Formula  Symmetry  System  Theory  Remark  Result
TiO2 in non-crystalline form  -  reaction Ti-O + NH3 → Ti-NH2 + H-O of one molecule with one Ti-O bond, at one 1.78 Å bond picked for a low transition state, with the attacked Ti bonded to 5 O, and the leaving O to 2 Ti at an angle of 131° to the bond  PBE0-D3(BJ) on r²SCAN+rVV10 geometries  barely checked against measurements; a learned potential made the glass; other bonds change too; probably about 0.2 eV too low, to judge by coupled cluster on molecules; the search is unsure in glasses with a metal; the attacked bond doesn't fully break  transition-state energy relative to the gas-phase molecule and pristine glass 0.43 eV; E_TS − E(lowest state of the molecule beside the bond) 1.02 eV
C–N bond scission in CN* to give C* and N* on Rh(111) at a precoverage of 4.0 C/nm²  -  1.01 nm² cell  harmonic transition-state theory on optB88-vdW//rev-vdW-DF2  the same calculation in rev-vdW-DF2 missed its lab check on clean surfaces' barriers; the layer rearranges into a higher form than its reference, and a lower one may exist  200 °C forward rate constant, log10(k/s⁻¹) -8.1; 300 °C forward rate constant, log10(k/s⁻¹) -4.6; 400 °C forward rate constant, log10(k/s⁻¹) -2.2
gaseous HfCp(OH)2⁻  -  anion of: (cyclopentadienyl)dihydroxohafnium  ωB97M-V//ωB97X-D3(BJ)  -  ground-state spin multiplicity (2S + 1) 1
chromium impurity at the CSL Σ7 (21-30)[0001] symmetric tilt boundary in close-packed hexagonal ruthenium  -  one solute atom per 0.61 nm²  PBEsol  only its sign in r2SCAN was checked against measurements; the host has moments that may be an artifact  Rice-Wang strengthening energy per solute atom (positive = strengthening, negative = embrittling), solute in its most stable site on either fracture surface -0.32 eV
gas-phase dissociative ionization e⁻ + PH2(NEt2) → PH2 + NEt2⁺ (rearranged) + 2 e⁻  -  -  r²SCAN-D4//ωB97X-D3(BJ)  not checked against measurements  reaction threshold energy from thermochemistry at 0 K 7.67 eV
pseudomorphic titanium on hafnium (0001)  -  -  r²SCAN+rVV10  this method missed its lab check on wetting; the slab's magnetism may be an artefact  wetting energy per atom for monolayer 1 (relative to unstrained bulk metal, negative if wetting is favorable) 0.08 eV; formation energy per atom of monolayer 2 relative to the unstrained bulk metal 0.12 eV; formation energy per atom of monolayer 3 relative to the unstrained bulk metal 0.16 eV; Δγ for the first monolayer, bulk-metal reference 0.15 J/m2; E_b per atom at 1 ML vs. free atoms (positive = bound) 4.79 eV; energy per atom to bury the first monolayer beneath the top substrate layer 0.05 eV
amorphous In-Ga-Zn-O (In:Ga:Zn = 3:1:2)  -  O atom (bonded to 2 In and 1 Ga; 2.75 Å from the defect) at interstitial H (charge +1; as a hydroxyl; nearest metals Zn at 2.4 Å, In at 2.5 Å, Ga at 2.6 Å, Ga at 2.9 Å and In at 2.9 Å)  r2SCAN  not checked against measurements; a learned potential made the glass; includes a lasting rearrangement of the glass; without the cell's charged background, about 0.2 eV higher per unit of positive charge; with the core hole its sign may differ  initial-state O 1s core-level binding energy shift relative to the O average in the defect-free film -0.17 eV; change in the atom's initial-state O 1s binding energy on introducing the defect 0.09 eV
beta-Si3N4  -  substitutional platinum impurity at the silicon site (PtSi), net spin 1 μB at charge +1 and 0 μB at charge 0  HSE06  -  (1+/0) CTL above the VBM 0.83 eV; (1+/0) CTL below the CBM 4.94 eV
gas-phase reaction dmbd → CH3C(CH2)CCH2 + CH3  -  dmbd: 2,3-dimethylbutadiene  ωB97M(2)//PBE0-D3(BJ)  -  reaction enthalpy Δ_rH at T = 298 K 392.1 kJ mol⁻¹
gas-phase dissociation Si(CH2Ph)(OMe)3⁺ → Si(OMe)3⁺ + CH2Ph  -  -  ωB97M-V//ωB97X-D3(BJ)  not checked against measurements  dissociation energy D_0 1.72 eV
Au  No. 225  in shear on (110) along [1-10], other stresses relaxed  RPBE  the same calculation in r2SCAN missed its lab check; so low a stress is rough, and there may be a later peak  ideal shear strength (ISS) taken as the first peak in true stress 0.73 GPa
C2H2(ads) on B-precovered Ir(111) with an B areal density of 23.3 × 10^14 cm⁻²  -  1.03 nm² cell  rev-vdW-DF2  the surface itself rearranges; the layer rearranges into a higher form than its reference, and a lower one may exist; the search may have missed a lower arrangement of the layer  adsorbate net charge from Bader charge analysis -2.32 e; work function change upon adsorption, ΔΦ -0.44 eV; highest harmonic vibrational frequency of the adsorbate 3115 cm-1
isolated neutral Y–Zr atom pair  -  lowest electronic state found, spin-unrestricted  scalar-relativistic r²SCAN  -  expectation value of S² at a separation of 2.2 Å 0.76; expectation value of S² at a separation of 2.4 Å 9.15
OH-terminated m-ZrO2(-111) (4.5 bridging OH nm⁻²)  -  N atom (in C9H24N3Zr; bonded to 2 C and Zr, and to Zr of the surface; one of 2 alike) of the adsorbed product of the step O-H* + Zr(NEtMe)4 → O-Zr(NEtMe)3* + HNEtMe, coverage 0.75 per nm²  r²SCAN on r²SCAN+rVV10 geometries  the product may have lower forms  ground-state Bader charge of N -1.31 e; Bader charge on N in the core-hole state, including the charge of the hole -1.21 e; extra electrons in the adsorbate's Bader volumes with the core hole relative to the ground state (overestimate of charge transfer) 0.22; range (max − min) of N 1s shifts over like atoms in the initial-state approximation 0.11 eV
Ta2AlC  No. 194  Cu_i migration  RPBE on r²SCAN geometries  not checked against measurements  E_m in the (001) plane 0.78 eV; upper bound on the migration barrier for three-dimensional diffusion 7.76 eV; highest saddle-point energy along the Cu diffusion path relative to bulk Cu 1.59 eV
transition state of the gas-phase reaction HfCpCl3 + cyclo[NHSiH2NHSiH2] → Hf(cyclo[NSiH2NHSiH2])CpCl2 + HCl  -  singlet path; second reactant: a molecular model of a silazane ring of two Si; surface modeled: silicon nitride  ωB97X-D3(BJ)  -  r_H–Cl (forming bond) 1.50 Å; Mayer bond order of the incipient H···Cl bond 0.61